extra O atom at an interstitial site near the amorphous HfO2/amorphous Al2O3 interface, at a depth of 5.5 Å in amorphous Al2O3 from interface 1, bonded to 1 Al + 1 O for q = +1 and to 3 Al for q = -2 by HSE06 hybrid DFT (remark: one site in one model; a metastable level; this method missed its lab check) → 0/-1 trap level above the valence band edge of amorphous HfO2 1.77 eV, trap level (0/-1) below EC of a-HfO2 3.78 eV, 0/-1 trap level above the valence band edge of amorphous Al2O3 1.71 eV, trap level (0/-1) below EC of a-Al2O3 3.72 eV
oxygen-vacancy–fluorine complex near the interface of an amorphous HfO2 film on amorphous SiO2, 5.5 Å from interface 1 on the amorphous SiO2 side by r2SCAN meta-GGA (remark: one site in one model; the same calculation in HSE06 missed its lab check) → +1/-1 trap level above the valence band edge of amorphous HfO2 3.31 eV